Q: What does PBE+rVV10L give for scandium niobate (Pmn2$_1$, no. 31)?
A: The hole conductivity effective mass (directional harmonic mean) is 2.317 m0.

Task: estimate the PBEsol result for cesium sulfide (P6$_3$/mmc, no. 194).
Answer: bulk modulus B 19 GPa
As measured, Cs2S (Pnma) has a bulk modulus of 6.7 GPa.